DFT results

At the transition-state theory on HSE06-D3(BJ)//r2SCAN+rVV10 level, Hf(NO3)4 adsorbed on a full inhibitor layer of (dimethylamino)trimethylsilane (bound by SiMe3(NMe2) + H* → SiC3H9* + C2H7N; 2.8 per nm²), less one molecule per cell, on amorphous SiO₂ with 4.1×10¹⁴ OH/cm² (A = 1.45 nm² per cell) (remark: not checked against measurements; one patch of a glass that a learned potential made; the slab has a lower form; with estimated vibrations) shows a kB T² d ln k_des/dT for molecular desorption at 250 °C of 0.80 eV, a log10 of the rate constant for non-dissociative desorption in s⁻¹ at 150 °C of 10.7 and a log10 of the rate constant for non-dissociative desorption in s⁻¹ at 250 °C of 12.5.